PBEsol gives the (100) surface of In2Ga2S3Se3 (C2) (4.8 Å film) an electron affinity (EA) of 5.22 eV. HISS predicts that a sheet of SnS (Cmc21) (3 layers) has an electron affinity (EA) of 3.18 eV. Measurements on SnS (Pnma) find an electron affinity of 3.65 eV (single crystal, 300 K, XPS and IPES). LDA predicts that the (100) surface of Cs2Rb2OAt2 (I4/mmm) (8.5 Å film) has an electron affinity (EA) of 2.57 eV. BEEF-vdW gives the (11-20) surface of Cu2FeAlO4 (P-3m1) (7.0 Å film) (remark: doubtful: the run may have ended in a false, metastable or unconverged electronic or spin state) an electron affinity (EA) of 4.79 eV. HISS gives the (11-20) surface of Cs2K2HgSb2 (R-3m) (9.1 Å film) an electron affinity (EA) of 2.12 eV. MGGAC predicts that a rhombohedral LiSbO3(11-20) slab (R-3c) (5.2 Å thick) has an electron affinity (EA) of 5.26 eV. LDA gives the (010) surface of KGeF3 (P21/m) (11.2 Å film) an electron affinity (EA) of 1.88 eV. HISS predicts that the (100) surface of Mg3Hg2Se5 (I-4m2) (4.3 Å film) has an electron affinity (EA) of 3.66 eV. HISS predicts that an orthorhombic Bi2SSe2(001) slab (Pnma) (11.5 Å thick) has an electron affinity (EA) of 4.18 eV. r²SCAN gives the (100) surface of Zr2N2O (C2/m) (9.5 Å film) an electron affinity (EA) of 2.54 eV. r2SCAN+rVV10 gives the (11-20) surface of KHBr2 (P63/mmc) (10.2 Å film) an electron affinity (EA) of 1.57 eV. HSE06 predicts that a monoclinic ordered Mg0.5Cd0.5Se(010) slab (Cm) (4.3 Å thick) has an electron affinity (EA) of 3.32 eV. HSE06 predicts that a neutral oxygen-site vacancy (next to 1 Mg and 2 Si) in a sheet of MgSnSi2O6 (calculated in a cell of 30 atoms) (remark: doubtful) has an electron affinity (EA) of 0.79 eV. rVV10 gives a sheet of ScSbSeTe2 (C2/m) (1 layer) an electron affinity (EA) of 4.38 eV. r2SCAN+rVV10 gives a monoclinic Na3SbCo2O6(010) slab (C2/m) (9.1 Å thick) an electron affinity (EA) of 2.58 eV. HSE12s predicts that a thin film exposing the (100) face of Zn2Ge3O8 (film thickness ~10 Å, plane indexed on the ordered lattice) has an electron affinity (EA) of 3.13 eV. HSE06 gives a tetragonal AgZnPO4(100) slab (I-4) (10.2 Å thick) an electron affinity (EA) of 4.18 eV. HSE06 predicts that a trigonal KMnVF6(11-20) slab (P312) (5.5 Å thick) has an electron affinity (EA) of 2.11 eV. HISS predicts that a tetragonal AgHg2AlS4(100) slab (I-42m) (11.5 Å thick) has an electron affinity (EA) of 4.74 eV. HSE12s predicts that the (11-20) surface of CaMg5P4 (P-3m1) (4.2 Å film) has an electron affinity (EA) of 2.86 eV. HSE06 gives the (11-20) surface of AlBN2 (R3m) (4.3 Å film) an electron affinity (EA) of 3.21 eV. HSE06 gives a trigonal GaB2P2Sb(11-20) slab (P3m1) (3.6 Å thick) an electron affinity (EA) of 3.78 eV. HSEsol gives a Gd2S3-type Y2O3(001) slab (Pnma) (19.2 Å thick) an electron affinity (EA) of 1.22 eV. Measurements on Y2O3 (Ia-3) find an electron affinity of 1.84 eV. BEEF-vdW predicts that a thin film exposing the (11-20) face of MgSn2As2 (thickness ≈ 8 Å, indices referred to the ordered cell, Ge substituted for the outermost Sn) has an electron affinity (EA) of 4.81 eV.